Calculated properties

orthorhombic ZrCuGa [Pnma] / DFT-PBEsol / bulk modulus: 136 GPa
monoclinic Tl<sub>3</sub>Al<sub>3</sub>Se<sub>4</sub>Te<sub>2</sub> [Cm] / PET-OMAD-S+D3(BJ) (machine-learned potential) / bulk modulus: 33 GPa
monoclinic MnAu<sub>8</sub>Cu<sub>2</sub> [C2/m] / PET-OMat-S (machine-learned potential) / bulk modulus: 132 GPa
monoclinic InGa<sub>3</sub>P<sub>2</sub>Sb<sub>2</sub> [C2] / DFT-PBEsol / bulk modulus: 63 GPa
La2Co3Ir [R-3m] / MACE-MPA-0 (machine-learned potential) / bulk modulus: 114 GPa
Sc3Pd2Ni [P-3m1] / SevenNet-0 (machine-learned potential) / bulk modulus: 115 GPa
monoclinic Sc<sub>8</sub>Ir<sub>2</sub>CuAu<sub>3</sub>In<sub>2</sub> [Pm] / SevenNet-l3i5 (machine-learned potential) / bulk modulus: 90 GPa
NbV5IrAu [Pmm2] / PET-OMat-S (machine-learned potential) / bulk modulus: 201 GPa
cubic TiTaMoIr [F-43m] / PET-MAD-S 1.6 (machine-learned potential) / bulk modulus: 206 GPa
hexagonal dinickel silicide [P-62m] / MACE-MPA-0 (machine-learned potential) / bulk modulus: 194 GPa [measured: Ni2Si (orthorhombic Pbnm, Pnma): bulk modulus 147 GPa (x-ray diffraction)]
tetragonal La<sub>4</sub>Ni<sub>4</sub>Fe<sub>3</sub>RuAl<sub>8</sub> [I-42m] / SevenNet-l3i5 (machine-learned potential) / bulk modulus: 97 GPa
tetragonal BaCaTe<sub>4</sub> [P4/nbm] / DFT-PBEsol / bulk modulus: 37 GPa
tetragonal Fe<sub>6</sub>PtPdNi<sub>2</sub> [P4mm] / MACE-MPA-0 (machine-learned potential) / bulk modulus: 161 GPa
NaCl-type barium oxide / DFT-r2SCAN / bulk modulus: 76 GPa [measured: bulk modulus 66.2 GPa (6-coordinated)]
tetragonal Ru<sub>2</sub>Pd<sub>2</sub>SbAs [P-4m2] / DFT-r2SCAN / bulk modulus: 174 GPa
orthorhombic CoPt<sub>2</sub>Ni [Pmm2] / DFT-PBEsol / bulk modulus: 254 GPa